## H-terminated Si(111) except at the reaction site, reaction BCl3(g) → BCl2* + Cl* (dissociative adsorption) at two neighbouring top atoms (bare Si and bare Si), in-plane supercell area 1.15 nm²
rev-vdW-DF2//r2SCAN+rVV10 results
remark: not checked against measurements
reaction energy relative to the separated reactants: -2.63 eV

## low-density non-crystalline InGaZnO₄ (mass density 5.53 g/cm³), O atom (bonded to 1 In and 3 Zn at 1.92 to 2.12 Å), quenched sample no. 3, free of defects
r2SCAN meta-GGA results
remark: such values missed their lab check; a learned potential made the glass; the sign means little, as η is near 1
¹⁷O QCC (C_Q): 1.42 MHz
EFG asymmetry parameter η: 0.90

## clean W(110), trichloro(cyclopentadienyl)hafnium adsorbed on a full inhibitor layer of butanethiol (bound by BuSH → C4H9* + S* + ½ H2; 2.7 per nm²), at a gas pressure of 10 Pa, in a 1.48 nm² simulation cell
transition-state theory on r2SCAN+rVV10 results
remark: not checked against measurements; with estimated vibrations
log10(equilibrium coverage) of the molecularly adsorbed species at 250 °C, as a fraction of sites and with reactions neglected: -7.3

## a (111) superlattice of perovskite SrTiO3 and BaZrO3, 3 and 1 cation planes in turn, stress-free, space group R3, pseudocubic axes a ≤ b ≤ c, single domain at 0 K and fixed strain
r2SCAN+rVV10 with PBEsol's Born charges and ε∞ results
remark: this method missed its lab check; functionals disagree on how polar it is; the cell is polar, so this may be a frozen ferroelectric's response; omits the quantum motion that keeps real SrTiO3 non-polar
⟨ε_s⟩: 485
static k value (out of plane): 214
ε_a(0): 510
static relative permittivity along the b axis: 460
static dielectric tensor component ε_cc: 484

## a Si dangling bond (backed by three O) near the interface of nitrided SiO2 on Si(110), 6.1 Å into the amorphous SiO2 from interface 1, total charge 0, reaction: Si• + H2 → Si-H + H
r2SCAN meta-GGA results
remark: one path at one site in one model; the same calculation in HSE06 missed its lab check
E_IS relative to neutral DB + H₂(g): -0.02 eV
saddle-point energy relative to the neutral dangling bond and H₂ at infinite separation: 0.44 eV
final-state energy, E_FS, with the bare neutral dangling bond and H₂ in the gas phase as the energy zero: 0.38 eV
reaction energy for infinitely separated reactants and products: 0.45 eV

## pair of neutral Ga and Se atoms in vacuum, lowest state found, E_int/V_nn, with V_nn the nuclear repulsion energy
scalar-relativistic r2SCAN results
remark: not checked against measurements
Coulomb screening factor for atoms 0.25 Å apart: 0.176
Coulomb screening factor for atoms 0.3 Å apart: 0.138
Coulomb screening factor for atoms 0.35 Å apart: 0.107
Coulomb screening factor for atoms 0.4 Å apart: 0.0843
Coulomb screening factor for atoms 0.45 Å apart: 0.0681
Coulomb screening factor for atoms 0.5 Å apart: 0.0551

## β-Si₃N₄(0001) surface with 6.0 NH₂ groups and 6.0 NH groups per nm², etch step (*N)2(*NH)Si(OH) + HF(g) + H2O(g) → (*N)2SiF(OH)···*NH2 + H2O(g) (HF adding across the Si-N back bond (to *NH), with H2O as the proton's relay), A_cell = 1.50 nm²
rev-vdW-DF2//r2SCAN+rVV10 results
remark: not checked against measurements; a better way to the gas may need less
desorption energy of the gas-phase product: 0.67 eV

## SiH3 adsorbed on Si-terminated tetragonal MoSi2(112)
rev-vdW-DF2 results
remark: this method missed its lab check
formation energy relative to SiH₄(g) and H₂(g): -0.78 eV

## (30-32) twin boundary in WC-type WC
r2SCAN meta-GGA results
shortest C-C contact: 1.49 Å
shortest C-W contact: 2.07 Å
shortest W-W contact: 2.56 Å

## alpha-alumina, C(Al)-v(Al) complex, charge -1, spin 1/2, about C1 symmetry, nucleus: Al with 6 O at 1.89 to 1.95 Å, part of the defect, 5.84 Å from the atom with the most spin
PBEsol on HSE06 geometries results
remark: the isotropic part lacks core polarization
²⁷Al isotropic hyperfine coupling constant: -0.07 MHz
axial part b of the aluminum-27 hyperfine interaction (A∥ = A_iso + 2b): 0.10 MHz

## rhombohedral molybdenum disulfide, C(S), Wyckoff 3a site, 3-fold coordinated by Mo, mean neighbour distance 2.40 Å
r2SCAN+rVV10 with HSE06 band edges results
remark: a further charge may be stable
most positive thermodynamically stable charge state: 0.00 e
minimum stable charge q_min: -1 e

## silicon carbide (SiC) [P6₃mc, no. 186], Pb_Si at a triple Shockley stacking fault (3SSF) of type (5,3) on (0001), 4H polytype, Zhdanov notation read toward the Si face, charge state 0, relative to the same defect at the bulk h site
PBEsol on rescaled r2SCAN geometries (VASP) results
remark: not checked against measurements
segregation energy E_seg (negative if favorable) in locally cubic stacking, 0.9 Å from the fault center on the anion-face side: 0.044 eV
site energy ΔE in a hexagonal (h) stacking environment, 1.6 Å from the centre of the planar defect towards the cation-terminated face: -0.008 eV